1. homogeneous gas-phase protolytic reaction between SiH$_{2}$Cl$_{2}$ and HBr producing SiHBrCl$_{2}$ and H$_{2}$: ωB97X-D3(BJ) length of the newly formed Si–Br bond in the first product 2.19 Å, Mayer bond order of the new Si-Br bond in the first product 1.21, q_Si (Hirshfeld, product 1) 0.33 e, length of the new H-H bond in the second product 0.76 Å, second-product Mayer bond order for the new H-H bond 1.00